Simulation summary

Compound & Space group & System & Theory & Result \\
\hline
rhombohedral Zr$_2$Ti$_2$CN$_3$ & R3m, No. 160 & under uniaxial strain of +2.4% in the [0001] direction, other dimensions fixed & r²SCAN & mean NN distance 2.215 angstrom; shortest Zr–neighbor distance in the first coordination shell 2.271 angstrom; longest Zr–X distance (X = first-shell neighbor) 2.320 angstrom \\
hexagonal Ti$_6$ZnBi$_2$ & P$\bar{6}$2m, No. 189 & same cell size and shape as Zr$_6$ZnBi$_2$ & r²SCAN & mean NN distance 2.800 angstrom; d$_{avg}$ (Ti site to first-shell neighbours) 3.182 angstrom \\